Compound	Case	Theory	Remark	Result
amorphous SiO2 with 4.1 OH per 100 Å² of surface	reaction [C4H10O2Si]H* + RuO4 → [C4H10O2Si]ORuO2(OH)* at a full inhibitor layer of butyltrihydroxysilane (bound by Si(nBu)(OH)3 + H* → SiC4H11O2* + H2O; 2.8 per nm²), less one molecule per cell,, 1.45 nm² supercell, gas pressure 10 Pa	transition-state theory on rev-vdW-DF2//r2SCAN+rVV10	not checked against measurements; an unconfirmed saddle; one patch of a glass that a learned potential made; the slab has a lower form; with estimated vibrations	Arrhenius activation energy for reaction from the adsorbed state (250 °C) 0.99 eV; decadic logarithm of the rate coefficient in s⁻¹ for reaction out of the adsorbed state at 250 °C 2.0; log10 kr (reverse reaction, kr in s⁻¹) at 250 °C -3.4; log10 of the reaction probability per surface collision at 250 °C -9.4
amorphous Al2O3 with 7.2 OH per 100 Å² of surface	reaction [C2F3O2]* + Mo(CO)6 → [C2F3O2]Mo(CO)5* + CO at a full inhibitor layer of CF3COOH (bound by CF3COOH + OH* → C2O2F3* + H2O; 3.6 per nm²), 1.11 nm² supercell, gas pressure 10 Pa	transition-state theory on r2SCAN+rVV10	not checked against measurements; an unconfirmed saddle; one patch of a glass that a learned potential made; the slab has a lower form; with estimated vibrations	Arrhenius activation energy for reaction from the adsorbed state (250 °C) 1.56 eV; log10(ν / s⁻¹) of the reaction out of the adsorbed state at 250 °C 12.8; decadic logarithm of the rate coefficient in s⁻¹ for reaction out of the adsorbed state at 250 °C -2.2; log10 kr (reverse reaction, kr in s⁻¹) at 250 °C 8.4; log10 of the reaction probability per surface collision at 250 °C -13.6
a-Si3N4 with an areal density of 4.3 per nm² for NH2 and 4.3 per nm² for NH	reaction C5HF6O2* + H2O → Hhfac + OH* at a full inhibitor layer of hexafluoroacetylacetone (enol) (bound by Hhfac + NH2* → C5HO2F6* + NH3; 1.7 per nm²), 1.16 nm² supercell, gas pressure 10 Pa	transition-state theory on ωB97M-V//r2SCAN+rVV10	r2SCAN+rVV10 missed its lab check on layers' densities and losses; its edge-sharing tetrahedra may be unusually reactive; one patch of a glass that a learned potential made; the slab has a lower form	Arrhenius activation energy for reaction from the adsorbed state (250 °C) 1.27 eV; decadic logarithm of the rate coefficient in s⁻¹ for reaction out of the adsorbed state at 250 °C -1.7; log10 kr (reverse reaction, kr in s⁻¹) at 250 °C -3.4; Arrhenius activation energy for desorption of the gaseous product at 250 °C 0.85 eV; log10 of the first-order rate constant for desorption of the gaseous product in s⁻¹ at 250 °C 9.1; log10 of the reaction probability per surface collision at 250 °C -14.9
bare Cu(111) surface	reaction benzotriazole → C6H4N3* + H* (by N-H scission), 0.88 nm² supercell, gas pressure 10 Pa	transition-state theory on rev-vdW-DF2//r2SCAN+rVV10	this method missed its lab check on sticking probabilities	Arrhenius activation energy for reaction from the adsorbed state (250 °C) 0.63 eV; decadic logarithm of the rate coefficient in s⁻¹ for reaction out of the adsorbed state at 250 °C 7.0; log10 kr (reverse reaction, kr in s⁻¹) at 250 °C 4.8; log10 of the reaction probability per surface collision at 250 °C -3.7
hydroxylated ZrO2(-111) in the monoclinic phase, with 4.5 bridging OH/nm²	reaction O-H* + Ru(EtCp)2 → O-Ru(EtCp)* + EtCpH (Ru(EtCp)2 = bis(ethylcyclopentadienyl)ruthenium), 1.33 nm² supercell, gas pressure 10 Pa	transition-state theory on ωB97M-V//r2SCAN+rVV10	r2SCAN+rVV10 missed its lab check on sticking probabilities	Arrhenius activation energy for reaction from the adsorbed state (250 °C) 2.13 eV; decadic logarithm of the rate coefficient in s⁻¹ for reaction out of the adsorbed state at 250 °C -8.5; log10 kr (reverse reaction, kr in s⁻¹) at 250 °C 7.8; log10 of the reaction probability per surface collision at 250 °C -15.9
bare W(110) surface	reaction Mo(NtBu)2(NMe2)2 → C12H29MoN4* + H* (by C-H scission; Mo(NtBu)2(NMe2)2 = bis(tert-butylimido)bis(dimethylamido)molybdenum), 1.48 nm² supercell, gas pressure 10 Pa	transition-state theory on rev-vdW-DF2//r2SCAN+rVV10	this method missed its lab check on sticking probabilities; with estimated vibrations	Arrhenius activation energy for reaction from the adsorbed state (250 °C) 0.27 eV; decadic logarithm of the rate coefficient in s⁻¹ for reaction out of the adsorbed state at 250 °C 10.6; log10 kr (reverse reaction, kr in s⁻¹) at 250 °C 0.5; log10 of the reaction probability per surface collision at 250 °C 0.0
bare Ru(0001) surface	reaction Ru(EtCp)2 → C14H17Ru* + H* (by C-H scission; Ru(EtCp)2 = bis(ethylcyclopentadienyl)ruthenium) at a full inhibitor layer of methanethiol (bound by MeSH → CH3S* + ½ H2; 6.3 per nm²), 1.57 nm² supercell, gas pressure 10 Pa	transition-state theory on rev-vdW-DF2//r2SCAN+rVV10	not checked against measurements; a spectator ligand has slipped on or left its metal; the inhibitors move aside, over an unknown barrier; with estimated vibrations	Arrhenius activation energy for reaction from the adsorbed state (250 °C) 3.23 eV; decadic logarithm of the rate coefficient in s⁻¹ for reaction out of the adsorbed state at 250 °C -18.3; log10 kr (reverse reaction, kr in s⁻¹) at 250 °C 11.4; log10 of the reaction probability per surface collision at 250 °C -33.1
bare Mo(110)	reaction [C2H5O]* + HfCl4 → Cl* + [C2H5O]HfCl3 at a full inhibitor layer of ethanol (bound by EtOH → C2H5O* + ½ H2; 5.9 per nm²), 1.54 nm² cell, gas at 10 Pa	transition-state theory on r2SCAN+rVV10	not checked against measurements; from a constrained structure, not a true saddle; the top may be a constrained point on the way into the layer; with estimated vibrations	Arrhenius activation energy for reaction from the adsorbed state (250 °C) 0.82 eV; log10(ν / s⁻¹) of the reaction out of the adsorbed state at 250 °C 12.5; decadic logarithm of the rate coefficient in s⁻¹ for reaction out of the adsorbed state at 250 °C 4.5; log10 kr (reverse reaction, kr in s⁻¹) at 250 °C -4.0; log10 of the reaction probability per surface collision at 250 °C -9.1
amorphous Ta2O5 with 4.7 OH per 100 Å² of surface	reaction O-H* + MoO2Cl2 → O-MoO2Cl* + HCl at a full inhibitor layer of bis(dimethylamino)dimethylsilane (bound by SiMe2(NMe2)2 + H* → SiC4H12N* + C2H7N; 3.1 per nm²), 1.27 nm² supercell, gas pressure 10 Pa	transition-state theory on r2SCAN+rVV10	not checked against measurements; an unconfirmed saddle; one patch of a glass that a learned potential made; the slab has a lower form; with estimated vibrations	Arrhenius activation energy for reaction from the adsorbed state (400 °C) 1.39 eV; log10(ν / s⁻¹) of the reaction out of the adsorbed state at 400 °C 13.2; decadic logarithm of the rate coefficient in s⁻¹ for reaction out of the adsorbed state at 400 °C 2.8; log10 kr (reverse reaction, kr in s⁻¹) at 400 °C 13.0; log10 of the reaction probability per surface collision at 400 °C -8.5
bare TiN(100) slab	reaction [C5H4N]* + Ru(EtCp)2 → EtCp* + [C5H4N]Ru(EtCp)* (Ru(EtCp)2 = bis(ethylcyclopentadienyl)ruthenium) at a full inhibitor layer of pyridine (bound by pyridine → C5H4N* + ½ H2; 4.5 per nm²), less one molecule per cell,, 1.78 nm² supercell, gas pressure 10 Pa	transition-state theory on rev-vdW-DF2//r2SCAN+rVV10	not checked against measurements; a structure isn't fully relaxed; from a constrained structure, not a true saddle; its electronic state is in doubt; with estimated vibrations	Arrhenius activation energy for reaction from the adsorbed state (250 °C) 6.02 eV; decadic logarithm of the rate coefficient in s⁻¹ for reaction out of the adsorbed state at 250 °C -44.5
AlN(0001) with 0.75 ML NH2 + 0.25 ML NH3 on the surface Al atoms	reaction N-H* + MoOCl4 → N-MoOCl3* + HCl, 1.00 nm² supercell, gas pressure 10 Pa	transition-state theory on rev-vdW-DF2//r2SCAN+rVV10	this method missed its lab check on sticking probabilities; an electron probably moves on adsorption; other bonds change too; the adsorbed molecule is an ion; the polar slab has an unscreened field	Arrhenius activation energy for reaction from the adsorbed state (250 °C) 0.66 eV; decadic logarithm of the rate coefficient in s⁻¹ for reaction out of the adsorbed state at 250 °C 5.3
bare Pt(111) surface	reaction Hf(NMe2)4 → C8H23HfN4* + H* (by C-H scission; Hf(NMe2)4 = tetrakis(dimethylamido)hafnium) at a full inhibitor layer of trimethoxy(propyl)silane (bound by Si(nPr)(OMe)3 → SiC6H15O3* + ½ H2; 1.8 per nm²), less one molecule per cell,, 1.67 nm² supercell, gas pressure 10 Pa	transition-state theory on optB88-vdW//r2SCAN+rVV10	not checked against measurements; with estimated vibrations	Arrhenius activation energy for reaction from the adsorbed state (250 °C) 0.94 eV; decadic logarithm of the rate coefficient in s⁻¹ for reaction out of the adsorbed state at 250 °C 4.1; log10 kr (reverse reaction, kr in s⁻¹) at 250 °C 4.3; log10 of the reaction probability per surface collision at 250 °C 0.0
bare Si(100) slab with buckled Si–Si dimers in p(2×2) periodicity	reaction PH2(tBu) → PH(tBu)* + H* (PH2(tBu) = (tert-butyl)phosphine), 1.18 nm² supercell, gas pressure 10 Pa	transition-state theory on HSE06-D3(BJ)//r2SCAN+rVV10	r2SCAN+rVV10 missed its lab check on sticking probabilities; a lower path may exist	Arrhenius activation energy for reaction from the adsorbed state (250 °C) 0.56 eV; decadic logarithm of the rate coefficient in s⁻¹ for reaction out of the adsorbed state at 250 °C 7.4; log10 kr (reverse reaction, kr in s⁻¹) at 250 °C 3.3; log10 of the one-way (forward) rate per site in s⁻¹ at 250 °C, with no reverse reaction 4.4
amorphous HfO2 with 6.7 OH per 100 Å² of surface	reaction O-H* + Ru(EtCp)2 → O-Ru(EtCp)* + EtCpH (Ru(EtCp)2 = bis(ethylcyclopentadienyl)ruthenium) at a full inhibitor layer of acetic acid (bound by AcOH + OH* → C2H3O2* + H2O; 6.7 per nm²), less one molecule per cell,, 1.19 nm² supercell, gas pressure 10 Pa	transition-state theory on r2SCAN+rVV10	not checked against measurements; a surface atom is drawn up, over an unknown barrier; an unconfirmed saddle; one patch of a glass that a learned potential made; with estimated vibrations	Arrhenius activation energy for reaction from the adsorbed state (250 °C) 2.51 eV; log10(ν / s⁻¹) of the reaction out of the adsorbed state at 250 °C 12.5; decadic logarithm of the rate coefficient in s⁻¹ for reaction out of the adsorbed state at 250 °C -11.7; log10 of the reaction probability per surface collision at 250 °C -24.6
amorphous TiO2 with 4.1 OH per 100 Å² of surface	reaction C6H6N* + H2 → aniline + H* at a full inhibitor layer of aniline (bound by aniline + OH* → C6H6N* + H2O; 2.7 per nm²), 1.46 nm² supercell, gas pressure 10 Pa	transition-state theory on optB88-vdW//r2SCAN+rVV10	r2SCAN+rVV10 missed its lab check on layers' densities and losses; one patch of a glass that a learned potential made	Arrhenius activation energy for reaction from the adsorbed state (250 °C) 1.18 eV; decadic logarithm of the rate coefficient in s⁻¹ for reaction out of the adsorbed state at 250 °C -0.9; log10 kr (reverse reaction, kr in s⁻¹) at 250 °C 7.4; Arrhenius activation energy for desorption of the gaseous product at 250 °C 1.19 eV; log10 of the first-order rate constant for desorption of the gaseous product in s⁻¹ at 250 °C 6.5; log10 of the reaction probability per surface collision at 250 °C -14.1
bare Co(0001) surface	reaction CoCp2 → C10H9Co* + H* (by C-H scission; CoCp2 = bis(cyclopentadienyl)cobalt) at a full inhibitor layer of aniline (bound by aniline → C6H6N* + ½ H2; 2.0 per nm²), 1.47 nm² supercell, gas pressure 10 Pa	transition-state theory on r2SCAN+rVV10	not checked against measurements; an unconfirmed saddle; the inhibitors move aside, over an unknown barrier; with estimated vibrations	Arrhenius activation energy for reaction from the adsorbed state (250 °C) 0.88 eV; log10(ν / s⁻¹) of the reaction out of the adsorbed state at 250 °C 11.2; decadic logarithm of the rate coefficient in s⁻¹ for reaction out of the adsorbed state at 250 °C 2.7; log10 of the reaction probability per surface collision at 250 °C -7.8
native oxide of tungsten, modeled as amorphous WO3 with 4.1 OH per nm²	reaction Ru(tmm)(CO)3 → Ru(tmm)(CO)2* + CO (Ru(tmm)(CO)3 = tricarbonyl(trimethylenemethane)ruthenium) at a full inhibitor layer of (dimethylamino)trimethylsilane (bound by SiMe3(NMe2) + H* → SiC3H9* + C2H7N; 2.7 per nm²), less one molecule per cell,, 1.46 nm² supercell, gas pressure 10 Pa	transition-state theory on optB88-vdW//r2SCAN+rVV10	not checked against measurements; an unconfirmed saddle; one patch of a glass that a learned potential made; with estimated vibrations	Arrhenius activation energy for reaction from the adsorbed state (250 °C) 1.61 eV; decadic logarithm of the rate coefficient in s⁻¹ for reaction out of the adsorbed state at 250 °C -1.7; log10 kr (reverse reaction, kr in s⁻¹) at 250 °C 10.4; log10 of the reaction probability per surface collision at 250 °C -11.3